Computed values

| Crystal | Symmetry | Case | Functional | Remark | Result |
|---|---|---|---|---|---|
| gaseous Si(OH)3(OEt) | - | name: ethoxytrihydroxysilane | binary-encounter-Bethe (BEB) theory on Hartree-Fock orbitals with an ωB97M-V threshold | not checked against measurements | Maxwell-averaged electron ionisation rate coefficient ⟨σv⟩ at Te = 2 eV 1.2e-16 m³/s; Maxwell-averaged electron ionisation rate coefficient ⟨σv⟩ at Te = 3 eV 1.3e-15 m³/s; Maxwell-averaged electron ionisation rate coefficient ⟨σv⟩ at Te = 5 eV 1.1e-14 m³/s; Maxwell-averaged electron ionisation rate coefficient ⟨σv⟩ at Te = 10 eV 7.4e-14 m³/s |
| gaseous 1,2,4-triazole | - | N atom (bonded to H, C and N), isolated molecule | r2SCAN+rVV10 | - | internuclear distance of the nitrogen-hydrogen bond 1.01 Å; internuclear distance of the nitrogen-carbon bond 1.34 Å; d(N–N) 1.35 Å |
| elementary step SiH3CH2CHCH2* + * → SiH2CH2CHCH2* + H* on NiSi2(111) with Si termination | - | - | rev-vdW-DF2 | this method missed its lab check | forward activation barrier from the adsorbed reactant 0.73 eV; TS energy vs. gas-phase reactant -0.33 eV |
| copper | Fm-3m, No. 225 | suspended 0.99 nm diameter [111]-oriented nanowire, 42 atoms per repeat, 300 K, current along the wire | RPBE on rescaled r2SCAN geometries | not checked against measurements | ballistic conductance G with a rigid -0.2 eV shift of the Fermi level 9.02 G₀; ballistic conductance G with a rigid -0.1 eV shift of the Fermi level 10.8 G₀; ballistic conductance G with a rigid +0.1 eV shift of the Fermi level 8.32 G₀; ballistic conductance G with a rigid +0.2 eV shift of the Fermi level 10.6 G₀ |
| C54 TiSi2(001) under a thin melt-quenched SiOCH layer | - | layer of 53 atoms per nm², mean of 2 samples, 157 Å² surface cell, with a the shortest axis and c the longest | r2SCAN + Boltzmann transport | this method missed its lab check on pure metals; a learned potential made the layer; the bare face reconstructs in this cell | 1 − p, with p the Fuchs specularity parameter (0 for specular reflection) 0.786; surface-scattering contribution to the resistivity–thickness product per surface, thick-film limit, averaged over current directions 12.91 μΩ cm nm; Δρ·d per surface, thick-film limit, I ∥ [100] 14.19 μΩ cm nm; Δρ·d per surface, thick-film limit, I ∥ [010] 11.62 μΩ cm nm |
| amorphous In-Ga oxide (In:Ga = 1:2) | - | Ga atom (bonded to 4 O; 3.19 Å from the defect) at interstitial H (charge -1; as a hydroxyl; nearest metals Ga at 2.5 Å, In at 2.6 Å, Ga at 2.6 Å, In at 2.8 Å and Ga at 2.9 Å) | HSE06 on r2SCAN geometries | such values missed their lab check; a learned potential made the glass; metals trap two of the electrons, and in HSE06 such forms are almost never as stable as charge +1; includes a lasting rearrangement of the glass | C_Q (e²qQ/h) of ⁷¹Ga -32.0 MHz |
| Si–H bond scission in Si(OH)F2-H by F⁻(aq) | - | 3 further explicit waters, etchant at 1 mol/L, associative path | LC-ωPBE-D3(BJ)/SMD//B3LYP-D4 | this method missed its lab check | ΔGRC relative to isolated reactants (T = 25 °C) 19.1 kJ mol⁻¹; free energy of the adduct intermediate relative to the isolated reactants at 25 °C -6.8 kJ mol⁻¹; Gibbs energy of the second transition state relative to the separated reactants (Si-O forms, Si-H breaks and 3 H transfers, 25 °C) 88.2 kJ/mol; relative Gibbs energy of the post-reaction complex (25 °C, separated reactants as zero) -92.1 kJ mol⁻¹ |
| β-silicon nitride | - | vacancy-P pair (V_N–P_Si), charge +1, spin 1/2, on the N site with 3 Si at a mean 1.74 Å, about C1 symmetry, nucleus: Si with 3 N at 1.73 to 1.75 Å, 2.96 Å from the atom with the most spin | r2SCAN on HSE06 geometries | this charge is never the stable one; the isotropic part lacks core polarization | Si-29 contact hyperfine constant -258 MHz; ²⁹Si dipolar hyperfine coupling T (A∥ = a_iso + 2T) -19.7 MHz |
| amorphous phase of HfSiO4 | - | reaction Hf-O + H2 → Hf-H + H-O of one molecule with one Hf-O bond, at one 1.94 Å bond picked for a low transition state and for a low product, with the attacked Hf bonded to 7 O, and the leaving O to 2 Hf at an angle of 122° to the bond | transition-state theory on r2SCAN+rVV10 | not checked against measurements; a learned potential made the glass; other bonds change too; the search is unsure in glasses with a metal; the attacked bond doesn't fully break; no tunnelling or back reaction | base-10 logarithm of the unimolecular rate constant in s⁻¹ for reaction of the pre-reactive complex at 400 °C 8.1; reaction rate per bond at 400 °C in equilibrium with a gas reservoir at 1 bar (log10 of the value in s⁻¹) -1.6; base-10 logarithm of the unimolecular rate constant in s⁻¹ for reaction of the pre-reactive complex at 900 °C 9.9; reaction rate per bond at 900 °C in equilibrium with a gas reservoir at 1 bar (log10 of the value in s⁻¹) 1.8 |
| wurtzite-type ZnO | - | (0001) film at -2% biaxial strain | r2SCAN | not checked against measurements | cell length a 3.171 Å; unit-cell parameter c 5.316 Å |
| Hf in place of one Si atom 3.0 Å below the Co/Si-terminated CoSi(100) surface | - | - | rev-vdW-DF2 | - | vertical offset of Hf above the highest atoms of the clean substrate -2.85 Å; Hf displacement from the ideal lattice site 0.13 Å; nearest-neighbor Hf–Co distance 2.46 Å; nearest-neighbor Hf–Si distance 2.71 Å; Hf Bader charge 1.35 e; largest atomic displacement in the host lattice 0.34 Å |
| alpha-Al2O3 | R-3c | Hf on Al's site next to interstitial O, charge +1, C1 symmetry | HSE06 at r2SCAN's lattice | - | bond length r(O–O) in the defect center 1.392 Å |
| gas-phase reaction Ni(dmap)2 + H2O → Ni(OH)(dmap) + Hdmap | - | dmap: 1-dimethylamino-2-propoxo | ωB97M(2)//PBE0-D3(BJ) | not checked against measurements; the saddle lies below the separated products; far from the other functionals; a ground state's spin is unsure; the products need a change of spin; the barrier from the reactants' complex may be much higher | single-step enthalpy barrier at 298 K from separated reactants 71.1 kJ mol⁻¹ |
| amorphous In-Ga-Zn oxide (In:Ga:Zn = 2:3:1) | - | Ga atom (bonded to 4 O at 1.82 to 1.94 Å), defect-free, quenched sample 2 | LAK on r2SCAN geometries | such values missed their lab check; a learned potential made the glass | C_Q (e²qQ/h) of ⁷¹Ga -26.3 MHz |
| the gas-phase dissociation SnCl3(OAc) → SnCl3 + OAc | - | - | ωB97M-V//ωB97X-D3(BJ) | not checked against measurements | ΔE_diss(0 K) 3.68 eV |
| YAl3N4 | Cm, No. 8 | Mg dopant on an Al site, an ordered alloy, on the 2a site with 4 N neighbours at a mean 1.95 Å | r2SCAN | - | Bader charge of the Mg atom in charge state +1 1.69 e; Bader charge of the Mg atom in charge state -1 1.69 e |